Computed values

Formula  Space group  Case  Theory  Remark  Isotropic ²⁷Al hyperfine coupling a [MHz]  Axial ²⁷Al hyperfine coupling b (A∥ = a + 2b) [MHz]
AlN  -  Li–Hf defect pair (LiAl–HfAl), charge +1, spin 1, about Cs symmetry, nucleus: Al with 4 N at 1.87 to 1.89 Å, 1.89 Å from the atom with the most spin, mean of 2 alike, the higher in isotropic coupling's size of 2 such  DD-PBE0 on HSE06 geometries  the isotropic part lacks core polarization  -14.2  0.57
α-Al2O3  R-3c, No. 167  Ge–Ga defect pair (GeAl–GaAl), charge 0, spin 1/2, about C3 symmetry, nucleus: Al with 6 O at 1.84 to 1.98 Å, 3.59 Å from the atom with the most spin, mean of 3 alike  r²SCAN on HSE06 geometries  this charge is never the stable one; the isotropic part lacks core polarization  6.78  0.59